First-principles data

## Na2 Nb3 S6 in R32, +2% uniaxial strain along [0001]
DFT (PBEsol) results
mean transverse strain: -0.282 %

## N7 Nb1 Ti6 in R-3m, -2.25% uniaxial strain along [0001]
DFT (PBE) results
mean transverse strain: 0.657 %

## Ag10 K1 Y1 in P6/mmm, +1.6% uniaxial strain along [1-100]
DFT (PBEsol) results
mean transverse strain: -0.515 %

## ordered Zn0.5Cd0.5Te in P3m1, -0.75% uniaxial strain along [11-20]
DFT (PBE) results
mean transverse strain: 0.220 %

## BaGa2H2 in P-3m1, +1.5% uniaxial strain along [0001]
r2SCAN meta-GGA results
mean transverse strain: -0.210 %

## WMoS2Se2 in P-6m2, -1% uniaxial strain along [1-100]
PBE+D3(BJ) results
mean transverse strain: 0.176 %

## trigonal Se, -4.5% uniaxial strain along [1-100]
PBE+D3(BJ) results
mean transverse strain: 1.295 %

## Al1 C2 W3 in P63/mmc, -0.8% uniaxial strain along [0001]
DFT (PBEsol) results
mean transverse strain: 0.246 %

## ordered CdS0.25Se0.25Te0.5 in P3m1, +1% uniaxial strain along [0001]
DFT (PBEsol) results
mean transverse strain: -0.318 %

## Ge2 Si1 in P3m1, -2% uniaxial strain along [11-20]
r2SCAN meta-GGA results
mean transverse strain: 0.328 %

## Mn3 N1 Ni1 in P4/mmm, +1% uniaxial strain along [110]
DFT (PBEsol) results
remark: doubtful
mean transverse strain: -0.324 %

## ordered ScTe0.5Se0.5 in P3m1, -1.5% uniaxial strain along [1-100]
PBE+D3(BJ) results
mean transverse strain: 0.393 %

## B2S2Te in I41md, -1.2% uniaxial strain along [110]
DFT (PBE) results
mean transverse strain: 0.245 %

## Fe1 Li1 N1 in P63mc, +1.5% uniaxial strain along [0001]
DFT (PBEsol) results
mean transverse strain: -0.113 %

## ordered BaZr0.5Ti0.5O3 in P4/mmm, -1.6% uniaxial strain along [110]
r2SCAN meta-GGA results
mean transverse strain: 0.390 %

## B4 Ce2 Pt3 Ru3 in P6/mmm, +0.75% uniaxial strain along [0001]
DFT (PBEsol) results
mean transverse strain: -0.309 %